Calculated properties

According to HSE06 on r2SCAN+rVV10 geometries, 5L-WS₂ in the AbA/BcB/AbA/CaC/AbA stacking configuration (stacking order: bottom → top, anions: uppercase) (remark: not checked against measurements) has a mean on-site electrostatic potential of layer 2 with respect to that of layer 1 (layers labeled from the bottom) of -41.2 mV, a mean on-site electrostatic potential of layer 3 with respect to that of layer 2 (layers labeled from the bottom) of 49.1 mV, a mean on-site electrostatic potential of layer 4 with respect to that of layer 3 (layers labeled from the bottom) of 48.9 mV and a mean on-site electrostatic potential of layer 5 with respect to that of layer 4 (layers labeled from the bottom) of -54.2 mV. At the LDA level, a 4-layer stack of BN in Ab Ba Ab Ba stacking (stacking order: bottom → top, anions: uppercase) (remark: not checked against measurements) shows a mean on-site electrostatic potential of layer 2 with respect to that of layer 1 (layers labeled from the bottom) of 17.1 mV, a mean on-site electrostatic potential of layer 3 with respect to that of layer 2 (layers labeled from the bottom) of 0.0 mV and a mean on-site electrostatic potential of layer 4 with respect to that of layer 3 (layers labeled from the bottom) of -17.1 mV. At the r2SCAN+rVV10 level, 5L MoS₂ (AbA CaC AcA CaC AbA) (stacking order: bottom → top, anions: uppercase) (remark: not checked against measurements) shows a mean on-site electrostatic potential of layer 2 with respect to that of layer 1 (layers labeled from the bottom) of 62.0 mV, a sheet density of electrons donated by layer 1 to layer 2 above of -1.79 ×10¹² cm⁻², a mean on-site electrostatic potential of layer 3 with respect to that of layer 2 (layers labeled from the bottom) of 0.0 mV, a sheet density of electrons donated by layer 2 to layer 3 above of 0.03 ×10¹² cm⁻², a mean on-site electrostatic potential of layer 4 with respect to that of layer 3 (layers labeled from the bottom) of 0.0 mV and a sheet density of electrons donated by layer 3 to layer 4 above of -0.03 ×10¹² cm⁻². According to rev-vdW-DF2, a stack of α-In2Se3-type Ga2Se3 (fourfold side down), α-In2Se3-type Ga2Se3 (fourfold side up) and α-In2Se3-type Ga2Se3 (fourfold side up) (bottom to top) in AbBcA BaCcB CbAaC stacking (sites lettered from the bottom, anions in capitals) (remark: not checked against measurements; rough, as the gap is nearly or fully closed) has a mean on-site electrostatic potential of layer 2 with respect to that of layer 1 (layers labeled from the bottom) of -4.7 mV and a mean on-site electrostatic potential of layer 3 with respect to that of layer 2 (layers labeled from the bottom) of 861.2 mV. At the optB86b-vdW level, a 5-layer stack of WSe2 in AbA CaC BcB AbA BaB stacking (stacking order: bottom → top, anions: uppercase) (remark: not checked against measurements) shows a mean on-site electrostatic potential of layer 2 with respect to that of layer 1 (layers labeled from the bottom) of 58.6 mV, a mean on-site electrostatic potential of layer 3 with respect to that of layer 2 (layers labeled from the bottom) of 50.9 mV, a mean on-site electrostatic potential of layer 4 with respect to that of layer 3 (layers labeled from the bottom) of 50.0 mV and a mean on-site electrostatic potential of layer 5 with respect to that of layer 4 (layers labeled from the bottom) of -8.3 mV. According to rev-vdW-DF2, a 4-layer stack of GaS in AbbA BccB CaaC AbbA stacking (sites lettered from the bottom, anions in capitals) (remark: not checked against measurements) has a mean on-site electrostatic potential of layer 2 with respect to that of layer 1 (layers labeled from the bottom) of -8.7 mV, a mean on-site electrostatic potential of layer 3 with respect to that of layer 2 (layers labeled from the bottom) of -16.4 mV and a mean on-site electrostatic potential of layer 4 with respect to that of layer 3 (layers labeled from the bottom) of -23.3 mV.